Task: estimate the r²SCAN+rVV10 result for PtSnTe(001) (space group P2₁3).
Answer: adsorption energy of O by the try's functional 1.34 eV

Task: estimate the r²SCAN+D4 result for the (001) surface of HfTe3 (space group P21/m).
Answer: adsorption energy of O by the try's functional 1.03 eV, adsorption energy of H2O by the try's functional -0.17 eV and adsorption energy of O less that of H2O by the try's functional 1.19 eV